Within PET-OMat-S (machine-learned potential), Ac₄BrGe₄I₃Mg₄ (#6) (remark: doubtful: it includes the strain energy of another functional's geometry) is found to have a MgAcGeBr–MgAcGeI mixing energy (R-3m endmembers as reference) of -0.191 meV atom⁻¹.